First-principles data

CuAu-ordered CuInS2, under biaxial strain of +1% in the (001) plane; HISS; theoretical bandgap energy 1.73 eV; vs experiment: unstrained CuInS2 (chalcopyrite, I-42d): band gap 1.5 eV (298 K)
AgAu2PS4 (I-42m); HSE06; theoretical bandgap energy 1.24 eV